PBEsol gives AlFeLa2O6 (space group R-3) a formation energy of -2.9 eV per atom.